Relaxed structures from a DFT study of the gas-phase oxidative addition MoHCp(CO)2 + H2O → MoH2Cp(OH)(CO)2

They can include metastable forms and fragments. Learned potentials proposed many of the starting structures.

A free molecule (7 C, 8 H, 1 Mo and 3 O atoms, singlet), relaxed in ωB97X-D3(BJ):
19
pbc="F F F"
Mo 0.16 -0.02 -0.609
C -0.032 -0.925 1.537
H 0.107 -1.987 1.734
C 0.967 0.07 1.64
H 2.021 -0.118 1.829
C 0.406 1.32 1.285
H 0.924 2.277 1.273
C -0.982 1.108 0.994
H -1.706 1.885 0.755
C -1.257 -0.288 1.145
H -2.23 -0.767 1.052
C -0.067 -1.952 -1.341
O -0.189 -3.002 -1.751
C -1.472 0.507 -1.626
O -2.381 0.841 -2.238
H 0.224 0.086 -2.307
H 0.766 1.424 -1.223
O 2.103 -0.593 -0.914
H 2.64 0.134 -1.237

The reactants' complex (7 C, 8 H, 1 Mo and 3 O atoms, singlet), relaxed in ωB97X-D3(BJ):
19
pbc="F F F"
Mo 0.513 -0.056 -0.001
C -1.416 -0.884 -0.834
H -1.47 -1.868 -1.297
C -1.696 -0.575 0.537
H -1.974 -1.287 1.314
C -1.603 0.834 0.693
H -1.724 1.377 1.631
C -1.259 1.41 -0.554
H -1.121 2.471 -0.755
C -1.137 0.348 -1.505
H -0.923 0.466 -2.567
C 1.237 -1.775 0.624
O 1.648 -2.809 0.937
C 1.717 -0.527 -1.446
O 2.397 -0.792 -2.342
H 1.566 1.222 -0.477
O 1.364 0.811 1.961
H 1.989 1.471 1.634
H 1.891 0.166 2.448
